DFT results

The reaction [C6H6N]* + HfI4 → I* + [C6H6N]HfI3* at a full inhibitor layer of aniline (bound by aniline → C6H6N* + ½ H2; 2.7 per nm²) on clean W(110) surface (cell footprint 1.48 nm², gas pressure set to 10 Pa) was studied in transition-state theory on optB88-vdW//r2SCAN+rVV10 (remark: not checked against measurements; from a constrained structure, not a true saddle; the product can fall back, so it assumes a further step that takes 1 s; the top may be a constrained point on the way into the layer; with estimated vibrations), where its log10 of the net rate per site in s⁻¹, ignoring competing reactions (150 °C) equals 0.9, its log10 of the net rate per site in s⁻¹, ignoring competing reactions (250 °C) equals -2.0 and its log10 of the net rate per site in s⁻¹, ignoring competing reactions (350 °C) equals -3.9.
Within transition-state theory on r2SCAN+rVV10, the reaction O-H* + Hf(MeCp)2Me(OMe) → O-Hf(MeCp)2Me* + MeOH (Hf(MeCp)2Me(OMe) = methoxo(methyl)bis(methylcyclopentadienyl)hafnium) on TiN(111) surface with a full O monolayer at bulk-continuation N sites, one in three O present as O-H (cell footprint 1.62 nm², gas pressure set to 10 Pa) (remark: this method missed its lab check on sticking probabilities; the saddle may be that of another motion; with estimated vibrations) is found to have a log10 of the net rate per site in s⁻¹, ignoring competing reactions (150 °C) of -11.9, a log10 of the net rate per site in s⁻¹, ignoring competing reactions (250 °C) of -10.3, a log10 of the net rate per site in s⁻¹, ignoring competing reactions (350 °C) of -9.3 and a log10 of the net rate per site in s⁻¹, ignoring competing reactions (450 °C) of -8.5.
The reaction [C4H11O3Si]* + Ru(tmm)(CO)3 → [C4H11O3Si]Ru(tmm)(CO)2* + CO (Ru(tmm)(CO)3 = tricarbonyl(trimethylenemethane)ruthenium) at a full inhibitor layer of butyltrihydroxysilane (bound by Si(nBu)(OH)3 → SiC4H11O3* + ½ H2; 5.4 per nm²) on bare Cu(111) (1.48 nm² cell, gas at 10 Pa) was studied in transition-state theory on r2SCAN+rVV10 (remark: not checked against measurements; from a constrained structure, not a true saddle; the final products' energy is unknown; the reference layer relaxed to a lower form; with estimated vibrations), where its log10 of the net rate per site in s⁻¹, ignoring competing reactions (150 °C) equals -72.1, its log10 of the net rate per site in s⁻¹, ignoring competing reactions (250 °C) equals -58.5 and its log10 of the net rate per site in s⁻¹, ignoring competing reactions (350 °C) equals -49.3.
The reaction MoH(C5H5)2* + H2 → MoH2(C5H5)* + CpH on a-HfO2/O-MoH(C5H5)2* with 6.7 OH nm⁻², formed via O-H* + MoCp2H2 → O-MoH(C5H5)2* + H2 (cell footprint 1.19 nm², gas pressure set to 10 Pa) was studied in transition-state theory on r2SCAN+rVV10 (remark: not checked against measurements; a lower path may exist; one patch of a glass that a learned potential made; the reference surface relaxed to a lower form; with estimated vibrations), where its log10 of the net rate per site in s⁻¹, ignoring competing reactions (150 °C) equals -16.1, its log10 of the net rate per site in s⁻¹, ignoring competing reactions (250 °C) equals -12.2, its log10 of the net rate per site in s⁻¹, ignoring competing reactions (350 °C) equals -9.6 and its log10 of the net rate per site in s⁻¹, ignoring competing reactions (450 °C) equals -7.7.